First-principles data

| crystal | space group | method | theoretical band gap [eV] |
|---|---|---|---|
| Cs$_{2}$S | I4/mcm | r2SCAN+rVV10 | 1.0 |